DFT results

Si0.5Ge0.5(100), with OH on each dimer's Si and H on its Ge, on alternate sides of the row, recoil ejection of GeH from the surface, kick along the outward normal to the group GeH as a whole, which has 1 Ge-Ge and 2 Ge-Si bonds to the surface and whose Ge lies 2.12 Å below the highest atom, 1.22 nm² cell at 0 K by DFT (r2SCAN) => length of its Ge-Ge bond to the surface (before the kick) 2.45 Å, mean length of its Ge-Si bonds to the surface (before the kick) 2.44 Å, Ge-H bond length within the group (before the kick) 1.55 Å, pre-recoil total Bader charge of the fragment -0.20 e